DFT results

At the r²SCAN+D3(BJ) level, Sc2VN3 [P-3m1] shows a near-Fermi-level density of states (DOS, window half-width ≈ 0.2 eV) of 0.273 states/eV per atom. According to PBEsol, AlW2(001) surface [Fmmm] (13.1 Å thick) has a ⟨d_NN⟩ of 2.649 angstrom, a slab thickness between the outermost nuclei of 10.76 angstrom and a shortest interatomic distance of 2.629 angstrom. According to PBE+D3(BJ), a neutral native Sn interstitial in HfSn2S5Se [P3m1] (36-atom supercell, referenced to the pure elements) (remark: doubtful) has a formation energy of 0.30 eV. According to revTPSS, a neutral vacancy on the Fe sublattice (next to 4 Fe and 4 Sn) in Fe3Sn [Fm-3m] (supercell of 32 atoms) has a near-Fermi-level density of states (DOS, window half-width ≈ 0.4 eV) of 0.836 states/eV per atom, a spin polarisation near the Fermi level of -45.37 %, a total spin magnetic moment of the cell of 50.73 μB and a largest local magnetic moment (spin contribution) of 2.576 μB. At the PBE level, In3GaN4 [P-43m] (remark: doubtful: it includes the strain energy of another functional's geometry) shows a ΔE_f of 0.03 eV/atom. According to r²SCAN, a two-dimensional structure of MoW2S6 has an ionization potential (IP) of 5.96 eV. According to PET-OMat-S (machine-learned potential), CoFe [R-3m] has a ΔE_f of 0.06 eV/atom. According to LDA, Cs2NaScF6 [P4/mmm] has a cell volume per atom of 15.6 Å3/atom. According to PBEsol, the (010) surface of ZrRuP [Pnma] (3.9 Å film) has a work function φ of 4.10 eV. According to LDA, a neutral Se-on-Pt antisite in ZrPtS2Se2 [P3m1] (supercell of 24 atoms) has a near-Fermi-level density of states (DOS, window half-width ≈ 0.4 eV) of 0.169 states/eV per atom. According to PBE, the (001) surface of rutile GeO2 [P42/mnm] (10.2 Å film) (remark: doubtful) has a shortest interatomic distance of 1.812 angstrom. At the MACE-MPA-0+D3(BJ) (machine-learned potential) level, ZnScGaO4 [Imma] shows a polycrystalline transverse sound velocity of 3.724 km s⁻¹ and a Debye temperature (elastic) of 552.4 K.